Relaxed structures from a DFT study of Ir(C2H4)2Cp adsorbed on Ir(111) precovered with 5.6 CO per nm²

They can include metastable forms and reference structures, such as a clean host or a free molecule. Learned potentials proposed many of the starting structures, and made any amorphous part.

A slab (C18H13Ir151O9), relaxed in rev-vdW-DF2 with the first 100 atoms held:
191
Lattice="13.643 0 0 -6.8215 11.8152 0 0 0 32.5" pbc="T T F"
Ir 1.364 0.788 6
Ir 4.093 0.788 6
Ir 6.821 0.788 6
Ir 9.55 0.788 6
Ir 12.279 0.788 6
Ir 0 3.151 6
Ir 2.729 3.151 6
Ir 5.457 3.151 6
Ir 8.186 3.151 6
Ir 10.914 3.151 6
Ir -1.364 5.514 6
Ir 1.364 5.514 6
Ir 4.093 5.514 6
Ir 6.822 5.514 6
Ir 9.55 5.514 6
Ir -2.729 7.877 6
Ir 0 7.877 6
Ir 2.729 7.877 6
Ir 5.457 7.877 6
Ir 8.186 7.877 6
Ir -4.093 10.24 6
Ir -1.364 10.24 6
Ir 1.364 10.24 6
Ir 4.093 10.24 6
Ir 6.822 10.24 6
Ir 0 0 8.228
Ir 2.729 0 8.228
Ir 5.457 0 8.228
Ir 8.186 0 8.228
Ir 10.914 0 8.228
Ir -1.364 2.363 8.228
Ir 1.364 2.363 8.228
Ir 4.093 2.363 8.228
Ir 6.822 2.363 8.228
Ir 9.55 2.363 8.228
Ir -2.729 4.726 8.228
Ir 0 4.726 8.228
Ir 2.729 4.726 8.228
Ir 5.457 4.726 8.228
Ir 8.186 4.726 8.228
Ir -4.093 7.089 8.228
Ir -1.364 7.089 8.228
Ir 1.364 7.089 8.228
Ir 4.093 7.089 8.228
Ir 6.821 7.089 8.228
Ir -5.457 9.452 8.228
Ir -2.729 9.452 8.228
Ir 0 9.452 8.228
Ir 2.729 9.452 8.228
Ir 5.457 9.452 8.228
Ir 0 1.575 10.456
Ir 2.729 1.575 10.456
Ir 5.457 1.575 10.456
Ir 8.186 1.575 10.456
Ir 10.914 1.575 10.456
Ir -1.364 3.938 10.456
Ir 1.364 3.938 10.456
Ir 4.093 3.938 10.456
Ir 6.822 3.938 10.456
Ir 9.55 3.938 10.456
Ir -2.729 6.301 10.456
Ir 0 6.301 10.456
Ir 2.729 6.301 10.456
Ir 5.457 6.301 10.456
Ir 8.186 6.301 10.456
Ir -4.093 8.665 10.456
Ir -1.364 8.665 10.456
Ir 1.364 8.665 10.456
Ir 4.093 8.665 10.456
Ir 6.821 8.665 10.456
Ir -5.457 11.027 10.456
Ir -2.729 11.027 10.456
Ir 0 11.027 10.456
Ir 2.729 11.027 10.456
Ir 5.457 11.027 10.456
Ir 1.364 0.788 12.684
Ir 4.093 0.788 12.684
Ir 6.821 0.788 12.684
Ir 9.55 0.788 12.684
Ir 12.279 0.788 12.684
Ir 0 3.151 12.684
Ir 2.729 3.151 12.684
Ir 5.457 3.151 12.684
Ir 8.186 3.151 12.684
Ir 10.914 3.151 12.684
Ir -1.364 5.514 12.684
Ir 1.364 5.514 12.684
Ir 4.093 5.514 12.684
Ir 6.822 5.514 12.684
Ir 9.55 5.514 12.684
Ir -2.729 7.877 12.684
Ir 0 7.877 12.684
Ir 2.729 7.877 12.684
Ir 5.457 7.877 12.684
Ir 8.186 7.877 12.684
Ir -4.093 10.24 12.684
Ir -1.364 10.24 12.684
Ir 1.364 10.24 12.684
Ir 4.093 10.24 12.684
Ir 6.822 10.24 12.684
Ir 2.719 0.011 14.901
Ir 13.631 0.003 14.925
Ir -1.35 2.359 14.901
Ir 4.076 2.358 14.898
Ir 6.823 2.36 14.878
Ir 9.559 2.369 14.909
Ir -2.732 4.731 14.92
Ir 0.004 4.717 14.9
Ir 2.72 4.715 14.895
Ir 5.452 4.743 14.9
Ir 8.203 4.731 14.901
Ir -4.075 7.092 14.932
Ir -1.37 7.09 14.893
Ir 1.364 7.095 14.895
Ir 4.108 7.083 14.899
Ir 6.817 7.08 14.903
Ir -2.739 9.441 14.906
Ir 2.712 9.448 14.903
Ir -5.453 9.454 14.901
Ir 0.01 9.454 14.923
Ir 5.458 9.46 14.894
Ir -1.364 11.808 14.893
Ir 1.352 11.8 14.905
Ir 4.108 11.806 14.912
Ir 1.373 2.367 14.959
Ir 5.479 1.605 17.045
Ir 6.816 3.929 17.044
Ir 0.006 6.312 17.043
Ir 2.74 6.308 17.041
Ir 4.095 8.652 17.044
Ir 6.816 8.657 17.05
Ir -2.736 11.021 17.046
Ir 8.178 1.579 17.056
Ir 10.895 1.575 17.06
Ir -1.375 3.931 17.052
Ir 4.116 3.941 17.056
Ir 8.17 6.291 17.058
Ir -1.361 8.671 17.055
Ir -5.449 11.014 17.054
Ir 2.722 11.042 17.061
Ir 9.524 3.912 17.188
Ir -0.031 1.574 17.281
Ir 2.777 1.558 17.293
Ir 1.37 3.996 17.303
Ir -2.707 6.298 17.291
Ir 5.464 6.299 17.323
Ir -4.111 8.688 17.306
Ir 1.379 8.653 17.304
Ir 5.423 10.994 17.314
Ir -0.017 11.053 17.307
C 3.039 1.461 19.117
C -0.072 1.609 19.116
C 1.414 4.289 19.122
C -2.389 6.351 19.097
C 1.479 8.509 19.137
C -4.243 8.818 19.139
C 5.306 10.747 19.132
C -0.216 11.149 19.128
C 5.5 6.25 19.159
C 9.361 3.808 19.446
H 9.149 4.884 19.568
H 7.246 3.043 19.802
C 8.318 2.878 19.918
C 10.591 3.246 20.041
H -2.065 3.701 19.972
O -2.179 6.39 20.241
O 3.21 1.411 20.262
O -0.095 1.641 20.277
O 1.434 4.478 20.266
O 5.537 6.202 20.317
O 1.542 8.422 20.291
O -4.334 8.893 20.292
O 5.215 10.592 20.279
O -0.351 11.219 20.28
C 8.912 1.711 20.462
C 10.328 1.931 20.531
H 8.389 0.816 20.787
H 11.064 1.222 20.9
Ir 9.329 3.452 21.85
H 6.648 3.528 22.295
H -1.685 3.858 22.481
H -3.226 5.831 22.524
C 7.513 3.802 22.906
C 11.051 3.828 23.091
C 10.177 4.944 23.116
H 7.446 4.796 23.353
H 7.96 1.728 23.453
C 8.259 2.773 23.556
H 11.093 3.135 23.934
H 9.572 5.135 24.006
H 8.785 2.993 24.491

A slab (C18H13Ir151O9), relaxed in rev-vdW-DF2 with the first 100 atoms held:
191
Lattice="13.643 0 0 -6.8215 11.8152 0 0 0 32.5" pbc="T T F"
Ir 1.364 0.788 6
Ir 4.093 0.788 6
Ir 6.821 0.788 6
Ir 9.55 0.788 6
Ir 12.279 0.788 6
Ir 0 3.151 6
Ir 2.729 3.151 6
Ir 5.457 3.151 6
Ir 8.186 3.151 6
Ir 10.914 3.151 6
Ir -1.364 5.514 6
Ir 1.364 5.514 6
Ir 4.093 5.514 6
Ir 6.822 5.514 6
Ir 9.55 5.514 6
Ir -2.729 7.877 6
Ir 0 7.877 6
Ir 2.729 7.877 6
Ir 5.457 7.877 6
Ir 8.186 7.877 6
Ir -4.093 10.24 6
Ir -1.364 10.24 6
Ir 1.364 10.24 6
Ir 4.093 10.24 6
Ir 6.822 10.24 6
Ir 0 0 8.228
Ir 2.729 0 8.228
Ir 5.457 0 8.228
Ir 8.186 0 8.228
Ir 10.914 0 8.228
Ir -1.364 2.363 8.228
Ir 1.364 2.363 8.228
Ir 4.093 2.363 8.228
Ir 6.822 2.363 8.228
Ir 9.55 2.363 8.228
Ir -2.729 4.726 8.228
Ir 0 4.726 8.228
Ir 2.729 4.726 8.228
Ir 5.457 4.726 8.228
Ir 8.186 4.726 8.228
Ir -4.093 7.089 8.228
Ir -1.364 7.089 8.228
Ir 1.364 7.089 8.228
Ir 4.093 7.089 8.228
Ir 6.821 7.089 8.228
Ir -5.457 9.452 8.228
Ir -2.729 9.452 8.228
Ir 0 9.452 8.228
Ir 2.729 9.452 8.228
Ir 5.457 9.452 8.228
Ir 0 1.575 10.456
Ir 2.729 1.575 10.456
Ir 5.457 1.575 10.456
Ir 8.186 1.575 10.456
Ir 10.914 1.575 10.456
Ir -1.364 3.938 10.456
Ir 1.364 3.938 10.456
Ir 4.093 3.938 10.456
Ir 6.822 3.938 10.456
Ir 9.55 3.938 10.456
Ir -2.729 6.301 10.456
Ir 0 6.301 10.456
Ir 2.729 6.301 10.456
Ir 5.457 6.301 10.456
Ir 8.186 6.301 10.456
Ir -4.093 8.665 10.456
Ir -1.364 8.665 10.456
Ir 1.364 8.665 10.456
Ir 4.093 8.665 10.456
Ir 6.821 8.665 10.456
Ir -5.457 11.027 10.456
Ir -2.729 11.027 10.456
Ir 0 11.027 10.456
Ir 2.729 11.027 10.456
Ir 5.457 11.027 10.456
Ir 1.364 0.788 12.684
Ir 4.093 0.788 12.684
Ir 6.821 0.788 12.684
Ir 9.55 0.788 12.684
Ir 12.279 0.788 12.684
Ir 0 3.151 12.684
Ir 2.729 3.151 12.684
Ir 5.457 3.151 12.684
Ir 8.186 3.151 12.684
Ir 10.914 3.151 12.684
Ir -1.364 5.514 12.684
Ir 1.364 5.514 12.684
Ir 4.093 5.514 12.684
Ir 6.822 5.514 12.684
Ir 9.55 5.514 12.684
Ir -2.729 7.877 12.684
Ir 0 7.877 12.684
Ir 2.729 7.877 12.684
Ir 5.457 7.877 12.684
Ir 8.186 7.877 12.684
Ir -4.093 10.24 12.684
Ir -1.364 10.24 12.684
Ir 1.364 10.24 12.684
Ir 4.093 10.24 12.684
Ir 6.822 10.24 12.684
Ir 2.719 0.01 14.901
Ir 13.631 0.003 14.925
Ir -1.35 2.358 14.901
Ir 4.076 2.358 14.898
Ir 6.823 2.36 14.878
Ir 9.559 2.369 14.909
Ir -2.732 4.73 14.919
Ir 0.004 4.717 14.9
Ir 2.72 4.715 14.895
Ir 5.452 4.743 14.9
Ir 8.203 4.731 14.901
Ir -4.075 7.092 14.932
Ir -1.37 7.09 14.893
Ir 1.364 7.095 14.895
Ir 4.108 7.083 14.899
Ir 6.817 7.08 14.903
Ir -2.739 9.44 14.906
Ir 2.712 9.448 14.903
Ir -5.453 9.454 14.901
Ir 0.011 9.454 14.923
Ir 5.458 9.46 14.894
Ir -1.364 11.808 14.893
Ir 1.352 11.8 14.905
Ir 4.108 11.806 14.912
Ir 1.373 2.367 14.959
Ir 5.479 1.605 17.045
Ir 6.816 3.929 17.044
Ir 0.006 6.311 17.043
Ir 2.74 6.308 17.041
Ir 4.095 8.652 17.044
Ir 6.816 8.656 17.049
Ir -2.736 11.021 17.046
Ir 8.178 1.579 17.056
Ir 10.895 1.575 17.06
Ir -1.375 3.931 17.052
Ir 4.116 3.941 17.056
Ir 8.171 6.291 17.058
Ir -1.361 8.67 17.055
Ir -5.449 11.014 17.054
Ir 2.722 11.042 17.061
Ir 9.524 3.912 17.188
Ir -0.03 1.574 17.281
Ir 2.778 1.558 17.293
Ir 1.37 3.996 17.303
Ir -2.707 6.298 17.292
Ir 5.464 6.299 17.323
Ir -4.11 8.688 17.306
Ir 1.379 8.653 17.304
Ir 5.424 10.993 17.313
Ir -0.017 11.052 17.307
C 3.039 1.461 19.117
C -0.072 1.607 19.116
C 1.413 4.289 19.122
C -2.39 6.347 19.098
C 1.48 8.508 19.137
C -4.242 8.816 19.139
C 5.311 10.743 19.131
C -0.218 11.145 19.127
C 5.5 6.248 19.159
C 9.362 3.807 19.447
H 9.156 4.883 19.573
H 7.247 3.051 19.813
C 8.318 2.88 19.92
C 10.594 3.235 20.03
H -2.061 3.687 19.958
O -2.181 6.384 20.242
O 3.21 1.411 20.262
O -0.094 1.638 20.277
O 1.432 4.477 20.266
O 5.537 6.2 20.317
O 1.543 8.421 20.291
O -4.332 8.89 20.292
O 5.224 10.585 20.278
O -0.354 11.213 20.28
C 8.91 1.706 20.451
C 10.328 1.917 20.511
H 8.384 0.811 20.774
H 11.063 1.201 20.868
Ir 9.347 3.429 21.851
H 6.67 3.508 22.319
H -1.661 3.82 22.466
H -3.194 5.798 22.541
C 7.541 3.773 22.926
C 11.081 3.787 23.082
C 10.21 4.905 23.126
H 7.985 1.69 23.443
H 7.481 4.761 23.386
C 8.289 2.734 23.558
H 11.126 3.085 23.918
H 9.613 5.09 24.023
H 8.822 2.941 24.49

A slab (C18H13Ir151O9), relaxed in rev-vdW-DF2 with the first 100 atoms held:
191
Lattice="13.643 0 0 -6.8215 11.8152 0 0 0 32.5" pbc="T T F"
Ir 1.364 0.788 6
Ir 4.093 0.788 6
Ir 6.821 0.788 6
Ir 9.55 0.788 6
Ir 12.279 0.788 6
Ir 0 3.151 6
Ir 2.729 3.151 6
Ir 5.457 3.151 6
Ir 8.186 3.151 6
Ir 10.914 3.151 6
Ir -1.364 5.514 6
Ir 1.364 5.514 6
Ir 4.093 5.514 6
Ir 6.822 5.514 6
Ir 9.55 5.514 6
Ir -2.729 7.877 6
Ir 0 7.877 6
Ir 2.729 7.877 6
Ir 5.457 7.877 6
Ir 8.186 7.877 6
Ir -4.093 10.24 6
Ir -1.364 10.24 6
Ir 1.364 10.24 6
Ir 4.093 10.24 6
Ir 6.822 10.24 6
Ir 0 0 8.228
Ir 2.729 0 8.228
Ir 5.457 0 8.228
Ir 8.186 0 8.228
Ir 10.914 0 8.228
Ir -1.364 2.363 8.228
Ir 1.364 2.363 8.228
Ir 4.093 2.363 8.228
Ir 6.822 2.363 8.228
Ir 9.55 2.363 8.228
Ir -2.729 4.726 8.228
Ir 0 4.726 8.228
Ir 2.729 4.726 8.228
Ir 5.457 4.726 8.228
Ir 8.186 4.726 8.228
Ir -4.093 7.089 8.228
Ir -1.364 7.089 8.228
Ir 1.364 7.089 8.228
Ir 4.093 7.089 8.228
Ir 6.821 7.089 8.228
Ir -5.457 9.452 8.228
Ir -2.729 9.452 8.228
Ir 0 9.452 8.228
Ir 2.729 9.452 8.228
Ir 5.457 9.452 8.228
Ir 0 1.575 10.456
Ir 2.729 1.575 10.456
Ir 5.457 1.575 10.456
Ir 8.186 1.575 10.456
Ir 10.914 1.575 10.456
Ir -1.364 3.938 10.456
Ir 1.364 3.938 10.456
Ir 4.093 3.938 10.456
Ir 6.822 3.938 10.456
Ir 9.55 3.938 10.456
Ir -2.729 6.301 10.456
Ir 0 6.301 10.456
Ir 2.729 6.301 10.456
Ir 5.457 6.301 10.456
Ir 8.186 6.301 10.456
Ir -4.093 8.665 10.456
Ir -1.364 8.665 10.456
Ir 1.364 8.665 10.456
Ir 4.093 8.665 10.456
Ir 6.821 8.665 10.456
Ir -5.457 11.027 10.456
Ir -2.729 11.027 10.456
Ir 0 11.027 10.456
Ir 2.729 11.027 10.456
Ir 5.457 11.027 10.456
Ir 1.364 0.788 12.684
Ir 4.093 0.788 12.684
Ir 6.821 0.788 12.684
Ir 9.55 0.788 12.684
Ir 12.279 0.788 12.684
Ir 0 3.151 12.684
Ir 2.729 3.151 12.684
Ir 5.457 3.151 12.684
Ir 8.186 3.151 12.684
Ir 10.914 3.151 12.684
Ir -1.364 5.514 12.684
Ir 1.364 5.514 12.684
Ir 4.093 5.514 12.684
Ir 6.822 5.514 12.684
Ir 9.55 5.514 12.684
Ir -2.729 7.877 12.684
Ir 0 7.877 12.684
Ir 2.729 7.877 12.684
Ir 5.457 7.877 12.684
Ir 8.186 7.877 12.684
Ir -4.093 10.24 12.684
Ir -1.364 10.24 12.684
Ir 1.364 10.24 12.684
Ir 4.093 10.24 12.684
Ir 6.822 10.24 12.684
Ir 2.723 0.006 14.893
Ir 13.627 -0.001 14.917
Ir -1.343 2.355 14.905
Ir 1.365 2.384 14.927
Ir 4.084 2.372 14.898
Ir 6.822 2.363 14.878
Ir 9.558 2.368 14.911
Ir -2.732 4.73 14.918
Ir 0.002 4.72 14.895
Ir 2.741 4.716 14.919
Ir 5.449 4.739 14.915
Ir 8.197 4.729 14.905
Ir -4.073 7.089 14.929
Ir -1.369 7.093 14.895
Ir 1.37 7.091 14.898
Ir 4.108 7.075 14.904
Ir 6.824 7.084 14.9
Ir -5.452 9.447 14.894
Ir -2.736 9.438 14.904
Ir 2.714 9.445 14.901
Ir 0.011 9.453 14.923
Ir 5.458 9.457 14.895
Ir -1.358 11.807 14.893
Ir 1.353 11.801 14.904
Ir 4.107 11.805 14.911
Ir 5.461 1.576 17.048
Ir 6.836 3.923 17.045
Ir 0.004 6.314 17.043
Ir 2.733 6.318 17.049
Ir 4.09 8.657 17.045
Ir 6.827 8.668 17.045
Ir 2.743 1.541 17.062
Ir 8.178 1.577 17.059
Ir 10.9 1.572 17.061
Ir -1.376 3.925 17.05
Ir 8.178 6.293 17.058
Ir -1.362 8.67 17.056
Ir -5.434 11.032 17.051
Ir -2.749 11.048 17.056
Ir 2.725 11.043 17.06
Ir 9.528 3.908 17.188
Ir -0.007 1.572 17.293
Ir 4.108 3.907 17.296
Ir 1.344 3.978 17.299
Ir -2.707 6.3 17.291
Ir 5.475 6.33 17.311
Ir -4.108 8.697 17.307
Ir 1.377 8.653 17.304
Ir 5.424 10.995 17.31
Ir -0.02 11.051 17.303
C 0.066 1.526 19.126
C 4.276 3.68 19.113
C 1.24 4.293 19.112
C -2.394 6.353 19.098
C 5.602 6.477 19.141
C 1.476 8.516 19.137
C -4.243 8.816 19.14
C 5.305 10.74 19.126
C -0.202 11.158 19.126
C 9.398 3.78 19.447
H 9.166 4.85 19.583
H 7.306 2.963 19.83
C 8.383 2.82 19.92
H -2.017 3.713 19.939
C 10.65 3.236 20.014
O -2.188 6.39 20.242
O 0.104 1.502 20.286
O 4.411 3.527 20.256
O 1.158 4.503 20.25
O 5.697 6.569 20.293
O 1.537 8.433 20.291
O -4.336 8.886 20.293
O 5.211 10.575 20.272
O -0.32 11.236 20.279
C 9.012 1.657 20.433
C 10.423 1.907 20.483
H 8.514 0.744 20.75
H 11.18 1.208 20.83
Ir 9.414 3.381 21.845
H 6.738 3.418 22.326
H -1.596 3.793 22.453
H -3.149 5.754 22.55
C 7.607 3.687 22.933
C 11.149 3.746 23.072
C 10.267 4.854 23.129
H 8.085 1.606 23.427
H 7.538 4.669 23.405
C 8.373 2.652 23.551
H 11.205 3.037 23.902
H 9.672 5.027 24.03
H 8.909 2.857 24.482

A slab (C18H13Ir151O9), relaxed in rev-vdW-DF2 with the first 100 atoms held:
191
Lattice="13.643 0 0 -6.8215 11.8152 0 0 0 32.5" pbc="T T F"
Ir 1.364 0.788 6
Ir 4.093 0.788 6
Ir 6.821 0.788 6
Ir 9.55 0.788 6
Ir 12.279 0.788 6
Ir 0 3.151 6
Ir 2.729 3.151 6
Ir 5.457 3.151 6
Ir 8.186 3.151 6
Ir 10.914 3.151 6
Ir -1.364 5.514 6
Ir 1.364 5.514 6
Ir 4.093 5.514 6
Ir 6.822 5.514 6
Ir 9.55 5.514 6
Ir -2.729 7.877 6
Ir 0 7.877 6
Ir 2.729 7.877 6
Ir 5.457 7.877 6
Ir 8.186 7.877 6
Ir -4.093 10.24 6
Ir -1.364 10.24 6
Ir 1.364 10.24 6
Ir 4.093 10.24 6
Ir 6.822 10.24 6
Ir 0 0 8.228
Ir 2.729 0 8.228
Ir 5.457 0 8.228
Ir 8.186 0 8.228
Ir 10.914 0 8.228
Ir -1.364 2.363 8.228
Ir 1.364 2.363 8.228
Ir 4.093 2.363 8.228
Ir 6.822 2.363 8.228
Ir 9.55 2.363 8.228
Ir -2.729 4.726 8.228
Ir 0 4.726 8.228
Ir 2.729 4.726 8.228
Ir 5.457 4.726 8.228
Ir 8.186 4.726 8.228
Ir -4.093 7.089 8.228
Ir -1.364 7.089 8.228
Ir 1.364 7.089 8.228
Ir 4.093 7.089 8.228
Ir 6.821 7.089 8.228
Ir -5.457 9.452 8.228
Ir -2.729 9.452 8.228
Ir 0 9.452 8.228
Ir 2.729 9.452 8.228
Ir 5.457 9.452 8.228
Ir 0 1.575 10.456
Ir 2.729 1.575 10.456
Ir 5.457 1.575 10.456
Ir 8.186 1.575 10.456
Ir 10.914 1.575 10.456
Ir -1.364 3.938 10.456
Ir 1.364 3.938 10.456
Ir 4.093 3.938 10.456
Ir 6.822 3.938 10.456
Ir 9.55 3.938 10.456
Ir -2.729 6.301 10.456
Ir 0 6.301 10.456
Ir 2.729 6.301 10.456
Ir 5.457 6.301 10.456
Ir 8.186 6.301 10.456
Ir -4.093 8.665 10.456
Ir -1.364 8.665 10.456
Ir 1.364 8.665 10.456
Ir 4.093 8.665 10.456
Ir 6.821 8.665 10.456
Ir -5.457 11.027 10.456
Ir -2.729 11.027 10.456
Ir 0 11.027 10.456
Ir 2.729 11.027 10.456
Ir 5.457 11.027 10.456
Ir 1.364 0.788 12.684
Ir 4.093 0.788 12.684
Ir 6.821 0.788 12.684
Ir 9.55 0.788 12.684
Ir 12.279 0.788 12.684
Ir 0 3.151 12.684
Ir 2.729 3.151 12.684
Ir 5.457 3.151 12.684
Ir 8.186 3.151 12.684
Ir 10.914 3.151 12.684
Ir -1.364 5.514 12.684
Ir 1.364 5.514 12.684
Ir 4.093 5.514 12.684
Ir 6.822 5.514 12.684
Ir 9.55 5.514 12.684
Ir -2.729 7.877 12.684
Ir 0 7.877 12.684
Ir 2.729 7.877 12.684
Ir 5.457 7.877 12.684
Ir 8.186 7.877 12.684
Ir -4.093 10.24 12.684
Ir -1.364 10.24 12.684
Ir 1.364 10.24 12.684
Ir 4.093 10.24 12.684
Ir 6.822 10.24 12.684
Ir 2.735 0.014 14.934
Ir 8.182 0.007 14.899
Ir -1.369 2.371 14.89
Ir 1.366 2.361 14.891
Ir 4.084 2.351 14.904
Ir 6.834 2.365 14.941
Ir 9.536 2.362 14.896
Ir -2.717 4.728 14.925
Ir -0.018 4.727 14.902
Ir 2.728 4.732 14.893
Ir 5.462 4.719 14.897
Ir 8.177 4.712 14.902
Ir -4.088 7.08 14.892
Ir -1.374 7.076 14.91
Ir 1.374 7.092 14.931
Ir 4.076 7.087 14.907
Ir 6.818 7.096 14.895
Ir 0.007 9.445 14.902
Ir 2.72 9.439 14.905
Ir 8.168 9.449 14.895
Ir -2.729 9.462 14.904
Ir 5.468 9.456 14.934
Ir -1.377 11.812 14.911
Ir 4.094 11.806 14.899
Ir 6.808 11.804 14.893
Ir -0.008 1.57 17.039
Ir 10.92 1.578 17.04
Ir 4.095 3.935 17.044
Ir 1.36 3.951 17.04
Ir 5.46 6.307 17.046
Ir 8.182 6.296 17.043
Ir -4.088 8.662 17.032
Ir -5.472 11.031 17.045
Ir 2.722 11.023 17.049
Ir 5.443 1.56 17.075
Ir 9.546 3.937 17.056
Ir -0.005 6.295 17.067
Ir -1.372 8.67 17.054
Ir 4.089 8.662 17.067
Ir -0.018 11.032 17.058
Ir -2.738 11.009 17.212
Ir 2.717 1.596 17.309
Ir 8.202 1.561 17.3
Ir -1.35 3.919 17.302
Ir 6.809 3.96 17.311
Ir -2.74 6.321 17.307
Ir 2.742 6.281 17.306
Ir 6.835 8.648 17.313
Ir 1.355 8.687 17.307
Ir 5.442 11.051 17.315
C 8.543 1.527 19.109
C 2.46 1.927 19.096
C -1.222 3.715 19.128
C 6.72 4.126 19.139
C 2.854 6.07 19.132
C -2.885 6.333 19.136
C 7.039 8.534 19.133
C 1.316 8.77 19.14
C 5.402 11.212 19.145
C -3.148 10.656 19.3
H -4.239 10.619 19.43
H -2.801 11.754 19.567
H 5.446 1.445 19.828
H -1.427 9.354 19.786
H -0.196 11.098 19.948
C -2.435 9.648 20.092
O 8.794 1.534 20.242
O 2.271 2.17 20.219
O -1.137 3.577 20.276
O 6.658 4.227 20.294
O 2.926 5.925 20.28
O -2.984 6.328 20.294
O 7.2 8.485 20.284
O 1.286 8.817 20.301
O 5.394 11.318 20.302
H -3.036 8.803 20.439
C 5.671 1.019 20.818
C -0.47 11.587 20.891
Ir -2.518 11.293 21.41
H 5.783 1.77 21.604
H 0.207 11.363 21.72
H 1.388 0.197 22.014
H -4.655 9.453 22.343
C -4.522 11.688 22.512
C -4.094 10.328 22.666
C 3.304 0.722 23.039
H 3.288 1.809 23.029
C -2.819 10.324 23.334
C -2.444 11.704 23.53
H -2.25 9.452 23.644
H 5.286 0.237 24.015
